Crystal  Space group  Method  Mean free path of electrons at 300 K in r2SCAN [nm]
VNbB2  Amm2, #38  phonons alone in r²SCAN, at 300 K  13.1
IrV6Si  Pm-3, #200  phonons alone in r²SCAN, at 300 K  1.6
Ni3PtZn4  Pmmm  phonons alone in r²SCAN, at 300 K  27.3
PtPd2LaB  P4mm, #99  phonons alone in r²SCAN, at 300 K  22.3
Ti2ZrB6  P6/mmm, #191  phonons alone in r²SCAN, at 300 K  38.0
gamma-Nb4N3  -  phonons alone in r²SCAN, at 300 K  3.4
Tb2MgGe2  P4/mbm  phonons alone in r²SCAN, at 300 K  9.7
PtBe4Al  P-6m2  phonons alone in r²SCAN, at 300 K  11.5
BiSn5Rh6  P31m, #157  phonons alone in r²SCAN, at 300 K  9.3
HfSc5N5  C2/m, #12  phonons alone in r²SCAN, at 300 K  9.8
Bi7Sc8Se  Fm-3m, #225  phonons alone in r²SCAN, at 300 K  13.6
Al4CuSc  I4/mmm, #139  phonons alone in r²SCAN, at 300 K  18.7
Y8N7  Fm-3m, #225  phonons alone in r²SCAN, at 300 K  12.5